Computed values

formula	case	method	remark	Pt 4f7/2 core-level binding energy relative to E$_F$ (calibrated against one experimental peak) [eV]	E$_B$(Pt 4f7/2) − E$_B$(substrate Pt 4f7/2) [eV]
bare Pt(111) slab	surface Pt atom (bonded to 9 Pt, and to Si of the adsorbate; 0.2 Å above the adsorbate-free surface's top heavy atom; one of 4 alike) beside reacted Si2Cl6 (split into Cl3Si (on Pt), Cl2Si (on Pt) and Cl (on Pt)), at a coverage of 0.94/nm²	RPBE ΔSCF on r2SCAN+rVV10 geometries	its lab check passed, but had no case like this; other products may be lower	71.40	0.34